MACE-MPA-0 (machine-learned potential) run on orthorhombic NbWGeSi3 (Amm2, orthorhombic) finished: lowest q = 0 optical phonon frequency ν_opt (minus sign if imaginary) = 135.6 cm⁻¹